First-principles data

| crystal | symmetry | theory | remark | result |
|---|---|---|---|---|
| tetragonal BaSrPb2O6 | P4/mmm | MACE-MPA-0 (machine-learned potential) | - | lowest ω_opt(Γ) (< 0 if imaginary) -155.8 cm^-1 |
| monoclinic Ta2F | C2/m | PBE | - | density of states within about 0.2 eV of the Fermi energy 0.608 states/eV per atom; mean carrier speed at the Fermi energy 4.994 10⁵ m/s |
| Ge2Sb2Se5 | Cm | HSE03 | doubtful: the gap is so narrow that the bands may be crossed or inverted | calculated E_g (direct) 0.341 eV |
| MgZn2O3 | P63mc | PBE | - | volume 12.3 Å3/atom |